DFT results

Q: What does r2SCAN on r2SCAN+rVV10 geometries give for a surface Hf atom (bonded to 6 O, and to O and C of the adsorbate; 0.9 Å below the adsorbate-free surface's top heavy atom) beside intact adsorbed CO2 on pristine (-111) facet of m-HfO2 (coverage 0.76 per nm²)?
A: The net Bader charge of the hafnium atom in the ground state is 2.65 e and the net Bader charge of the core-ionized hafnium atom, core-hole charge included is 2.78 e.